Computed values

With RPBE ΔSCF on r2SCAN+rVV10 geometries, we obtain for a surface W atom (bonded to O and 10 W, and to Cl of the adsorbate; 1.2 Å below the adsorbate-free surface's top heavy atom; one of 3 alike) beside reacted HfCl4 (split into Cl3Hf (on O and W) and Cl (on W)) on W(110), with half a layer of O in threefold hollows (2×1) (coverage 0.88 per nm²) (remark: its lab check passed, but had no case like this; other products may be lower) a core-level W 4f7/2 binding energy (from the Fermi level, calibrated to one measured line) of 31.58 eV and a core-level W 4f7/2 binding-energy shift (relative to the substrate's own line) of 0.19 eV.